DFT-r2SCAN run on CuRh2O4 [I41/amd], S substituting for O, 1 in 16 finished: near-Fermi-level density of states (DOS, window half-width ≈ 0.4 eV) = 0.643 states/eV per atom, spin polarisation near the Fermi level = -37.65 %, net magnetic moment of the simulation cell (spin only) = 3.938 Bohr magnetons, highest spin moment of any atom = 0.419 Bohr magnetons
DFT-HSE06 run on Pb3SnSSe3 [Pmm2, No. 25], S(i)⁰, calculated in a cell of 32 atoms finished: theoretical largest energy gap near the Fermi level = 0.651 eV, theoretical ε(lowest unoccupied) − ε(highest occupied) = 0.651 eV
LC-ωPBE run on wurtzite zinc sulphide [P63mc, No. 186], Pd(Zn), 1 out of 18 finished: theoretical ε(lowest unoccupied) − ε(highest occupied) = 6.217 eV, net magnetic moment of the simulation cell (spin only) = 2 Bohr magnetons, highest spin moment of any atom = 1.146 Bohr magnetons
PET-OMAD-S (machine-learned potential) run on Zr2TiNb3N6 [P3m1, No. 156], Ti(Nb)⁰ (site 2 of 3), 48-atom supercell, elemental reference states finished: energy of formation = -0.96 eV
vdW-DF run on Mn2CrCGe [I4/mcm], (100) surface, 7.8 Å film finished: magnetization M = 1.12 Bohr magnetons per atom
DFT-PBEsol run on U2Ni2Sn [P4/mbm, No. 127] finished: volume per atom = 17.9 A^3/atom
HISS run on (001)-oriented Y3Sc2 surface [C2/c, No. 15], 12.4 Å thick film (remark: doubtful: it includes the strain energy of another functional's geometry) finished: specific surface energy = 1.28 J/m²
DFT-PBEsol run on Fr2Na3Br5 [C2/m] finished: formation energy per atom = -1.71 eV atom⁻¹
HSE03 run on (11-20)-oriented MgCuAs surface [P3m1, No. 156], 8.2 Å thick film finished: ionisation energy = 4.61 eV
TASK run on (111)-oriented Cs2ThCl6 surface [Fm-3m, No. 225], 12.3 Å thick film finished: electron affinity χ = 1.65 eV
DFT-r2SCAN run on MoPt6Pd [P4/mmm], Ga substituting for Pt (next to 4 Pd and 8 Pt), 1 in 24 finished: ΔE_sub = -1.22 eV
DFT-r2SCAN run on NaAg3ZrSe2S2 [Cmm2] finished: B0 = 33 GPa
mBEEF run on Sn2TiTe5Se [Cm, No. 8] (remark: doubtful: it includes the strain energy of another functional's geometry) finished: alloy formation enthalpy from the P-31m parent compounds Sn2TiSe6 and Sn2TiTe6 = 0.442 meV per atom
PET-MAD-S 1.6 (machine-learned potential) run on WMo6 [I4/mmm], (101) surface, 9.3 Å film finished: specific surface energy = 3.51 J/m²
DFT-r2SCAN run on Pb7S2Se3Te2 [P-1, No. 2] finished: theoretical largest energy gap near the Fermi level = 0.758 eV, theoretical ε(lowest unoccupied) − ε(highest occupied) = 0.758 eV
DFT-PBEsol run on CdHgZn2Te4 [Cm, No. 8], Bi(Hg), 1 out of 4 finished: ΔE_sub = 1.27 eV